Computed values

MoS₆Te₂W₃ (P3m1, trigonal), neutral S-site vacancy (site 4 of 6), 36-atom cell, μi = μi(pure element) | rVV10 | formation enthalpy: 3.51 eV
S₆Se₄Sn₃Ti₂ (P3m1, trigonal), neutral S-site vacancy (site 2 of 6), 45-atom cell, μi = μi(pure element) | rVV10 | formation enthalpy: 2.00 eV
HfNbSn2S8, neutral Sn vacancy (site 2 of 2) in a sheet, 36-atom cell, from the pure elements | DFT-PBEsol | formation enthalpy: 3.81 eV
Ga3AlP2As2 (Pm), neutral Ga vacancy (site 1 of 3), 32-atom cell, from the pure elements | DFT-r2SCAN | formation enthalpy: 4.58 eV
C₃Cr₂NTi₂ (R3̄m, rhombohedral), neutral antisite Ti on the Cr sublattice, 32-atom cell, μi = μi(pure element) | SevenNet-l3i5 (machine-learned potential) | formation enthalpy: -1.95 eV
Pt₄S₃Se₄Te (Cm, monoclinic), neutral Se-site vacancy (site 1 of 4), 24-atom cell, μi = μi(pure element) | optB88-vdW (remark: doubtful: it includes the strain energy of another functional's geometry) | formation enthalpy: 1.32 eV
Al₂Ga₆NP₇ (Pm, monoclinic), neutral Ga-site vacancy (site 2 of 6), 32-atom cell, μi = μi(pure element) | DFT-PBEsol (remark: doubtful) | formation enthalpy: 4.17 eV
Rh5PtAl6 (Cmmm), neutral Al vacancy (next to 6 Al, 2 Pt and 6 Rh), 36-atom cell, from the pure elements | DFT-r2SCAN | formation enthalpy: 2.20 eV
ordered Sn₀.₀₆₂₅Ge₀.₀₆₂₅Si₀.₈₇₅ (Cm, monoclinic), neutral Cu in an interstitial position, 48-atom cell, μi = μi(pure element) | mBEEF (remark: doubtful: it includes the strain energy of another functional's geometry) | formation enthalpy: 1.55 eV
Ti₅Ta₂Nb intermetallic (Fmm2, orthorhombic), neutral Ti-site vacancy (site 1 of 3), 32-atom cell, μi = μi(pure element) | DFT-r2SCAN | formation enthalpy: 2.37 eV
magnesium indium selenide MgIn₅Se₈ (I4̄m2, tetragonal), neutral In-site vacancy (6-fold site), 28-atom cell, μi = μi(pure element) | DFT-r2SCAN | formation enthalpy: 2.00 eV
MnO2 (Pnnm), neutral O vacancy, 24-atom cell, O-rich | DFT-r2SCAN (remark: doubtful: it includes the strain energy of another functional's geometry) | formation enthalpy: 3.12 eV
MnPd₂Ga intermetallic (P4/mmm, tetragonal), neutral antisite Pd on the Mn sublattice, 32-atom cell, μi = μi(pure element) | DFT-r2SCAN | formation enthalpy: -0.14 eV
Mo2V2S5Se3 (Pm), neutral V vacancy (next to 1 S and 5 Se), 24-atom cell, from the pure elements | HSE06+D3(BJ) (remark: doubtful: it includes the strain energy of another functional's geometry) | formation enthalpy: 4.65 eV
V2Pt9Zn (P4/mmm), neutral Zn vacancy, 48-atom cell, from the pure elements | MACE-MPA-0 (machine-learned potential) | formation enthalpy: 1.85 eV
scandium rhodium arsenide ScRh₆As₄ (P6̄m2, hexagonal), neutral As-site vacancy (9-fold site), 33-atom cell, μi = μi(pure element) | DFT-HSE06 (remark: doubtful: it includes the strain energy of another functional's geometry) | formation enthalpy: 3.27 eV
BrH₃O, neutral H-site vacancy in a sheet, 35-atom cell, μi = μi(pure element) | DFT (LDA) (remark: doubtful: it includes the strain energy of another functional's geometry) | formation enthalpy: 2.70 eV
Ag2HgI4 (I-4), neutral Ag vacancy (site 1 of 2), 35-atom cell, from the pure elements | PET-OMat-S+D3(BJ) (machine-learned potential) | formation enthalpy: 0.47 eV
La3AgAl3Ge2 (P31m), neutral Al interstitial, 27-atom cell, from the pure elements | DFT-HSE06 (remark: doubtful: it includes the strain energy of another functional's geometry) | formation enthalpy: 2.67 eV
PdAuBi₆ intermetallic (R3̄, rhombohedral), neutral antisite Au on the Pd sublattice, 32-atom cell, μi = μi(pure element) | PET-OMAD-S (machine-learned potential) | formation enthalpy: 0.55 eV
AsIn₆N₅ (P3m1, trigonal), neutral N-site vacancy (site 3 of 5), 36-atom cell, μi = μi(pure element) | TM (remark: doubtful: it includes the strain energy of another functional's geometry) | formation enthalpy: 1.55 eV
Gd2Si2O7 (P21/c), neutral O vacancy (site 4 of 4), 44-atom cell, from the pure elements | SevenNet-l3i5 (machine-learned potential) | formation enthalpy: 5.95 eV
HfTa2Nb2C5 (R-3m), neutral Nb vacancy, 40-atom cell, from the pure elements | r2SCAN+SOC (remark: doubtful: it includes the strain energy of another functional's geometry) | formation enthalpy: 5.49 eV
Cr3Co (Pm-3n), neutral Co vacancy, 32-atom cell, Cr-rich | MACE-MPA-0 (machine-learned potential) | formation enthalpy: 2.87 eV